Calculated properties

the first intermediate in the aqueous cleavage of the Si-Si bond of SiF3-SiH2PH2 (a cluster model of phosphorus-doped silicon) by F⁻ (3 further explicit waters, etchant at 1 mol/L, associative path; at this point: adduct) was studied in ωB97M-V/SMD//B3LYP-D4, where its Si-Si Wiberg bond order (bond to the leaving group) equals 0.87, its intrinsic atomic orbital charge on the central Si equals 1.67 e and its intrinsic atomic orbital charge on the leaving Si equals 0.27 e. Li on the Al site adjacent to Ga on the Al site (LiAl–GaAl) in aluminum nitride (charge +1, spin 3/2, about Cs symmetry, nucleus: Al with 4 N at 1.87 to 1.89 Å, 3.81 Å from the atom with the most spin, mean of 2 alike) was studied in DD-PBE0 on HSE06 geometries, where its quadrupole coupling eQVzz/h of ²⁷Al equals 3.65 MHz and its net spin on the atom (in its Voronoi cell) equals -0.002 electrons. A Si atom (bonded to N and 3 C; one of 2 alike) of intact adsorbed SiMe3(NHSiMe3) on pristine p(2×2)-reconstructed Ge(100) with buckled dimers (surface concentration Γ = 0.78 nm⁻²) was studied in HSE06 ΔSCF on r²SCAN+rVV10 geometries (remark: not checked against measurements), where its core-level Si 2p3/2 binding-energy shift (relative to Si bonded to N and 3 C in gaseous SiMe3(NHSiMe3)) equals 0.20 eV. The band of the C-H stretch of CH bonded to two C and Ru (5 modes per cell) at the reacting site after the step RuCp2 → Ru(C5H5)* + C5H5* on Ir(111), with a quarter layer of O in fcc hollows (2×2) (1.0 nm² cell) was studied in rev-vdW-DF2 (remark: such values missed their lab check in r2SCAN+rVV10; the product may have lower forms), where its harmonic wavenumber (intensity-weighted mean) equals 3147 cm-1. Within HSE06 on r²SCAN geometries, a Ga atom (bonded to 4 O; 3.90 Å from the defect) at interstitial H (charge -1; as a hydroxyl; nearest metals Ga at 2.4 Å, In at 2.6 Å, Ga at 2.6 Å, Ga at 2.9 Å and In at 3.2 Å) in amorphous In-Ga oxide (In:Ga = 1:5) (remark: such values missed their lab check; a learned potential made the glass; metals trap two of the electrons, and in HSE06 such forms are almost never as stable as charge +1; includes a lasting rearrangement of the glass) is found to have a quadrupole coupling C_Q of ⁷¹Ga of -15.8 MHz. A Zn atom (bonded to 4 O; 3.03 Å from the defect) at an O vacancy holding two H (charge 0; as two H on metals; the missing O was bonded to 2 In and 2 Zn; nearest metals In at 2.1 Å, Zn at 2.2 Å, Zn at 2.4 Å, In at 2.8 Å and Zn at 3.0 Å) in amorphous In-Zn oxide (In:Zn = 1:2) was studied in r2SCAN meta-GGA (remark: such values missed their lab check; a learned potential made the glass; includes a lasting rearrangement of the glass), where its quadrupole coupling C_Q of ⁶⁷Zn equals 31.6 MHz and its field-gradient asymmetry η equals 0.72. An O-site vacancy adjacent to C on the O site (VO–CO) in ferroelectric orthorhombic hafnium oxide (charge +3, at a 3-fold site of O and a 4-fold site of O, C1 symmetry, local vibrational mode: the only one, mainly a stretch of O-C) was studied in r2SCAN meta-GGA, where its share of the mode's kinetic energy (on the defect's C) equals 0.68 and its share of the mode's kinetic energy (on an O 1.41 Å from the defect's C) equals 0.30. Within rev-vdW-DF2, Al(CH$_3$)$_2$Cl* → Al(CH$_3$)$_2$* + Cl* on Al-terminated Al$_3$Ta(110) with 8.6 Cl nm⁻² preadsorbed (supercell area of 1.4 nm²) (remark: the layer has a lower arrangement that the search missed; the surface itself rearranges; the layer rearranges into a higher form than its reference, and a lower one may exist; may include a further rebuilding of the surface) is found to have a Al-Cl distance in the transition state (breaking bond) of 3.16 Å, a magnitude of the transition state's imaginary frequency (rigid slab) of 17 cm-1, a net Bader charge on the adsorbate in the transition state of -0.59 e and a zero-point correction to the forward barrier of -0.07 eV.